| compound | theory | remark | G_ads (harmonic), 10 Pa, 200 °C [eV] | G_ads (harmonic), 10 Pa, 300 °C [eV] | G_ads (harmonic), 10 Pa, 400 °C [eV] |
|---|---|---|---|---|---|
| SiO/Mo(111) | optB88-vdW//rev-vdW-DF2 | the same calculation in rev-vdW-DF2 missed its lab check on binding energies | -2.74 | -2.50 | -2.25 |